First-principles data

Within r2SCAN molecular dynamics, the recoil ejection of F from the surface of F-modified Si(100) (6.8 F atoms/nm² added to the clean p(2×2) buckled-dimer surface) (one trajectory with 6.918 eV imparted along the outward normal to the topmost atom, F, held to the surface by 1 F-Si bond, 1.18 nm² surface cell at 0 K) is found to have a peak magnitude of the restoring force acting on the F recoil of 4.16 eV/Å, a F rise at F<sub>max</sub> of 0.53 Å, an ejection angle from the surface normal as the F clears the surface of 19 deg, an in-plane kinetic energy of F on leaving the surface of 0.08 eV, a slab KE as F clears the surface of 0.31 eV and a displacement of the most displaced slab atom as the fluorine atom clears the surface of 0.55 Å.
Within r2SCAN with HSE06 band edges, silicon substituting for lead (Si<sub>Pb</sub>) in ordered PbZr<sub>0.5</sub>Ti<sub>0.5</sub>O<sub>3</sub> in R3m, rhombohedral (3a site, CN = 9 (O), d<sub>avg</sub> = 2.77 Å) (remark: such peaks were too low in GaN) is found to have an E<sub>em</sub> (radiative h⁺ capture, initial charge 0) of 1.27 eV.
The reaction MoO2Cl2 → MoOCl2* + O* at a full inhibitor layer of ethanol (bound by EtOH → C2H5O* + ½ H2; 5.7 per nm²), less one molecule per cell, on clean Ru(0001) surface (1.57 nm² surface unit cell, gas-phase pressure of 10 Pa) was studied in transition-state theory on r2SCAN+rVV10 (remark: not checked against measurements; from a constrained structure, not a true saddle; the adsorbed precursor is ionized, so this holds only at about one per cell; the inhibitors move aside, over an unknown barrier; the rate leaves out the wait in a deeper state, so may be far too fast; the top may be a constrained point on the way into the layer; with estimated vibrations), where its base-10 logarithm of the per-site net rate in s⁻¹ at 250 °C, assuming no competing reactions equals 4.1, its base-10 logarithm of the per-site net rate in s⁻¹ at 400 °C, assuming no competing reactions equals 3.4 and its base-10 logarithm of the per-site net rate in s⁻¹ at 550 °C, assuming no competing reactions equals 2.8.
Within r2SCAN + Boltzmann transport with a constant mean free path, PdBi2 in I4/mmm (r2SCAN structure) (remark: this method missed its lab check; without dispersion, so weakly bound layers or chains may lie too far apart; the lattice has imaginary phonons at 295 K in one or more functionals) is found to have a low-field Hall coefficient R<sub>0</sub> for H ∥ a at T = 295 K of -2.23 ×10⁻¹⁰ m³/C, a low-field ordinary Hall coeff. (295 K, B ∥ c, n-type negative) of -2.95 ×10⁻¹⁰ m³/C and an ordinary Hall coefficient R<sub>0</sub> in the weak-field limit at 295 K, averaged over directions (negative for electron-like carriers) of -2.47 ×10⁻¹⁰ m³/C.
Within transition-state theory on optB88-vdW//r2SCAN+rVV10, the reaction Ru(tmm)(CO)3 → Ru(tmm)(CO)2* + CO (Ru(tmm)(CO)3 = tricarbonyl(trimethylenemethane)ruthenium) at a full inhibitor layer of ethanol (bound by EtOH + OH* → C2H5O* + H2O; 5.9 per nm²), less one molecule per cell, on amorphous HfO<sub>2</sub> with 6.7×10¹⁴ OH/cm² (1.19 nm² surface unit cell, gas-phase pressure of 10 Pa) (remark: not checked against measurements; one patch of a glass that a learned potential made; with estimated vibrations) is found to have a base-10 logarithm of the per-site net rate in s⁻¹ at 150 °C, assuming no competing reactions of -20.9, a base-10 logarithm of the per-site net rate in s⁻¹ at 250 °C, assuming no competing reactions of -16.9 and a base-10 logarithm of the per-site net rate in s⁻¹ at 350 °C, assuming no competing reactions of -14.1.
Interstitial silicon (Si<sub>i</sub>) in Nb in Im-3m, cubic was studied in DFT-r2SCAN, where its QTAIM atomic charge q(Si) equals -1.11 e, its local magnetic moment on Si equals 0.0 μB, its relaxation volume equals 21.0 Å^3 and its shortest silicon-niobium distance equals 2.32 Å.
gaseous GeH(OH)3 (name: trihydroxygermane) was studied in binary-encounter-Bethe (BEB) theory on Hartree-Fock orbitals with an ωB97M-V threshold (remark: not checked against measurements), where its total electron-impact ionization cross section at the peak equals 8.15 Å² and its electron energy at the peak of the ionisation cross section equals 91 eV.
Within DFT (LDA), antipolar o-HfO<sub>2</sub> (Pbca) doped with 6.25 cat.% La and with F on 3.12% of the anion sites (zero stress, one Hf<sub>30</sub>La<sub>2</sub>O<sub>62</sub>F<sub>2</sub> special quasirandom structure (SQS)) (remark: not checked against measurements) is found to have an energy difference from the polar Pca2_1 phase, E − E(Pca2_1) of -12.0 meV per formula unit.
Within RPBE on rescaled r2SCAN geometries, Au in Fm-3m (remark: not checked against measurements) is found to have a bulk ballistic G/A along [011] (T = 300 K) of 0.873 ×10¹⁵ S/m².
An O atom (bonded to 1 Ga and 2 Zn; to 2 Ga and 2 Zn without the defect; 3.25 Å from the defect) at an O vacancy (charge 0; the missing O was bonded to 1 In, 1 Ga and 1 Zn; nearest metals Zn at 1.3 Å, Ga at 2.0 Å, In at 2.4 Å, Ga at 3.2 Å and Ga at 3.5 Å) in InGaZnO<sub>4</sub> (amorphous, quench rate = 270 K/ps) was studied in HSE06 on r2SCAN geometries (remark: such values missed their lab check; a learned potential made the glass), where its electric quadrupole coupling constant C_Q of the O-17 nucleus equals 5.07 MHz.
Within DFT-r2SCAN, a free-standing 3.07 nm thick (111) film of Al3Sc in Pm-3m (13 atomic layers, with 3.5 H atoms/nm² adsorbed in an ordered layer on the top face, 300 K, current along [10-1], by projection on atomic spheres) is found to have a relative contribution of atomic layer 12 from the top (aluminum and scandium) to the ballistic conductance of 8.1 % and a relative contribution of atomic layer 13 from the top (aluminum and scandium) to the ballistic conductance of 8.6 %.
Within r2SCAN+rVV10, the reaction B-O + H2 → B-H + H-O of one molecule with one B-O bond in BPSG (Si<sub>28</sub>B<sub>6</sub>P<sub>4</sub>O<sub>75</sub> model, Si:B:P = 14:3:2) (one site chosen for a low-lying TS, bond length 1.37 Å, attacked B neighbors: 3 O, leaving O neighbors: 1 B + 1 Si, B–O–Si angle: 129°) (remark: not checked against measurements; the glass is a bond-switching model) is found to have a pre-reactive complex energy relative to the separated reactants (free molecule and empty glass) of 0.37 eV.
Within r2SCAN-D4//ωB97X-D3(BJ), gaseous RuH2F⁺ (quintet, rearranged, cation of: fluorodihydridoruthenium) is found to have an E<sub>el</sub>(S = 1) − E<sub>el</sub>(S = 2) of 0.25 eV.
Within ωB97X-D3(BJ), gaseous PMe3 (name: trimethylphosphine) is found to have a P–C distance (center to ligand) of 1.839 Å and an angle C-P-C of 99 deg.
The etch step PF3(g) → F (on 1 Ge) + PF2 (on 1 Ge) (PF3 breaking its P-F bond) on unpassivated (100) surface of germanium with p(2×2)-ordered asymmetric dimers (simulation box with 1.28 nm² in-plane area) was studied in HSE06-D3(BJ)//r2SCAN+rVV10 (remark: not checked against measurements), where its pre-reaction adsorption energy (negative = favorable) equals -0.78 eV and its reaction energy from separated reactants to product equals -0.51 eV.
OH⁻-induced Si–C bond scission in Si(OH)F<sub>2</sub>–CH<sub>3</sub> (low-k OSG cluster model) in aqueous solution (3 additional explicit water molecules, 1 M etchant, associative mechanism) was studied in ωB97M-V/SMD//B3LYP-D4 (remark: this method missed its lab check; the change with temperature is unreliable), where its activation free energy at 80 °C (largest rise from the reactants or any earlier minimum) equals 152.3 kJ mol⁻¹ and its log10 of the Eyring rate constant per bond (s⁻¹) at 80 °C and 1 M etchant equals -9.7.